HFeSe2 (space group Pnnm, No. 58) was studied in PET-OMat-S (machine-learned potential), where its isotropic shear modulus μ (Hill approximation) equals 68.88 GPa and its isotropic Young's modulus in the Voigt–Reuss–Hill (VRH) scheme equals 170.6 GPa.

Ca2ZrTiO6 (space group P4/mmm) was studied in PBE, where its isotropic shear modulus μ (Hill approximation) equals 91.47 GPa, its isotropic Young's modulus in the Voigt–Reuss–Hill (VRH) scheme equals 231.4 GPa, its elastic stiffness constant C11 equals 282.6 GPa, its elastic stiffness constant C12 equals 130.7 GPa and its elastic stiffness constant C13 equals 82.48 GPa.